First-principles data

PBEsol predicts that tetragonal NbVCo3Cu3 (#115) has a formation energy of 0.06 eV per atom.